DFT results

Crystal  Symmetry  System  Method  Computed band gap [eV]
MgCd5ZnTe7  R3m  -1% uniaxial strain along [11-20]  DFT (PBEsol)  0.7
tetragonal TeO2H2  P4/mmm  lattice fixed to that of TeO2F2  rev-vdW-DF2  0.8